DFT results

Mg-doped Σ9 (114)[1-10] symmetric tilt grain boundary in fcc Rh, substituting for Rh, 3.26 solute atoms per nm² by r2SCAN meta-GGA → minimum Mg–Mg separation 2.69 Å, nearest-neighbor Mg-Rh distance (shortest) 2.75 Å, net Bader charge of the Mg solute atom 1.59 e, grain boundary expansion relative to the clean boundary, measured along the boundary normal 0.09 Å